| crystal | system | theory | remark | initial-state chemical shift of the O 1s binding energy from its mean in the defect-free film [eV] | initial-state contribution to the O 1s binding energy shift, referenced to the same atom with no defect present [eV] |
|---|---|---|---|---|---|
| amorphous InZnO_x (In/Zn = 1/3) | O atom (bonded to 2 In and 2 Zn; 2.93 Å from the defect) at an O vacancy holding two H (charge 0; as two H on metals; the missing O was bonded to 1 In and 3 Zn; nearest metals Zn at 2.1 Å, Zn at 2.1 Å, Zn at 2.3 Å, In at 2.3 Å and Zn at 3.2 Å) | r2SCAN | not checked against measurements; a learned potential made the glass; with the core hole its sign may differ | -0.10 | -0.08 |
| amorphous InZnO_x (In/Zn = 1/1) | O atom (neighbours Zn at 1.92 Å (which has 4 O), In at 2.18 Å (6 O), In at 2.23 Å (5 O), In at 2.38 Å (3 O); 3.76 Å from the defect) at an O vacancy (charge 0; the missing O was bonded to 2 In and 1 Zn; nearest metals In at 1.7 Å, Zn at 2.0 Å, In at 2.2 Å, In at 3.1 Å and Zn at 3.8 Å) | r2SCAN | not checked against measurements; a learned potential made the glass; with the core hole its sign may differ | 0.29 | -0.30 |